At the DFT (PBEsol) level, CaFe3LaO9Sr in #156 shows a net magnetic moment μ of 0.64 Bohr magnetons per atom. At the HSE03 level, PdTe4V in #8 shows a net magnetic moment μ of 0.20 Bohr magnetons per atom. According to HSE06 hybrid DFT, PdCo2RhO6 in R3 has a net magnetic moment μ of 0.30 Bohr magnetons per atom. According to HLE17, a (001) slab of CoNi (t_film ≈ 8 Å, surface ∥ parent {10-11}_hex) has a net magnetic moment μ of 1.18 Bohr magnetons per atom. At the DFT-LDA level, the (10-11) surface of Co2Al3 in R-3m (4.7 Å film) shows a net magnetic moment μ of 0.41 Bohr magnetons per atom. At the HSE06 hybrid DFT level, the (101) surface of Al3Mn2Ni in #123 (thickness t = 8.0 Å) shows a net magnetic moment μ of 1.16 Bohr magnetons per atom. At the optB86b-vdW level, a (100) slab of InPt4 (~9 Å slab cut parallel to {310} of the cubic parent structure, with Ni occupying the outermost Pt sites) shows a net magnetic moment μ of 0.10 Bohr magnetons per atom. At the N12 level, the (11-20) surface of Ni5Pd in #187 (thickness t = 7.6 Å) shows a net magnetic moment μ of 0.58 Bohr magnetons per atom.